When α-Mg2V2O7 (P21/c) (-2% uniaxial strain along [010]) is calculated with DFT-r2SCAN, the elastic strain energy is 2.122 meV atom⁻¹ and the σ_uniaxial (tensile > 0) is -2.888 GPa.
When SrLaRu2Pb2 (P4mm) is calculated with r²SCAN+SOC, the volume is 26.4 Å^3/atom.
When K2BiSbO4 (C2, #5) is calculated with DFT-HSE06, the me* is 0.59 m_0.
We ran GAM on Ba2AlBi5 (I4mm, #107) and found that its density of electronic states g(E) within roughly 0.2 eV on either side of the Fermi level is 0.582 states/eV per atom.
We ran DFT-PBEsol on KBa2BiO5 (Immm) (-1.5% biaxial strain in the (010) plane) and found that its elastic strain energy is 4.550 meV atom⁻¹ and its average in-plane normal stress (+ tensile, − compressive) is -2.656 GPa.
When BaAg2SnSi (I4mm, #107) is calculated with DFT-HSE06, the calculated E_gap is 0.00 eV.
We ran PET-OMat-S (machine-learned potential) on MoCo4Ga3 (P4/mmm, #123) and found that its second-order elastic constant C44 is 125.0 GPa, its Voigt-Reuss-Hill Poisson ratio ν_VRH is 0.307, its longitudinal wave velocity of the polycrystalline aggregate is 5.733 km/s, its transverse wave speed cT in a polycrystalline solid is 3.028 km/s and its θD from elastic constants is 437.8 K.
We ran DFT-r2SCAN on Ti2WAl2 (C2/m, #12) ((001) biaxial strain, ε∥ = +2.4%, ε⊥ = 0) and found that its ⟨dNN⟩ is 2.687 Å, its shortest center-to-vertex distance in the Ti coordination polyhedron is 2.739 Å and its distance from Ti to its farthest first-shell neighbor is 3.367 Å.
We ran DFT-HSE06 on In3Ga4P4As3 (R3m, #160) ((0001) biaxial strain, ε∥ = -4.5%, ε⊥ = 0) and found that its ⟨dNN⟩ is 2.393 Å, its shortest center-to-vertex distance in the Ga coordination polyhedron is 2.326 Å and its distance from Ga to its farthest first-shell neighbor is 2.421 Å.
When TiTaPt2AlCu3 (Pmm2) is calculated with DFT-r2SCAN, the a-axis lattice constant is 3.863 Å, the b-axis length is 3.903 Å, the c lattice constant is 7.570 Å, the density is 12.17 g/cc, the ⟨dNN⟩ is 2.593 Å and the shortest center-to-vertex distance in the Al coordination polyhedron is 2.580 Å.
We ran optPBE-vdW on In2AsPS6 (Pmmn, #59) and found that its volume is 26.2 Å^3/atom.
We ran DFT-PBEsol on CrNi5P (P4/mmm, #123) and found that its enthalpy of formation is -0.24 eV per atom.
When Ge4SSe3 (Cmmm) is calculated with PET-OMat-S (machine-learned potential) (remark: without LO-TO splitting), the ω_max(Γ) is 181 cm-1.
We ran DFT-r2SCAN on Be2AlGaSi2P6 (P1) and found that its calculated min. direct gap is 2.258 eV.
When BeZnSi2As4 (I-42m, #121) is calculated with DFT-HSE06, the absorption edge at α = 10 μm⁻¹ is 2.650 eV, the power reflection coefficient at 589 nm is 31.03 %, the RI at 589 nm is 3.503, the imaginary part of the refractive index at 589 nm is 0.198, the RI at 193 nm is 1.897 and the imaginary part of the refractive index at 193 nm is 2.941.
We ran OFR2 on In6N2P3Sb (Pm) (remark: doubtful: it includes the strain energy of another functional's geometry) and found that its enthalpy of formation is -0.09 eV per atom.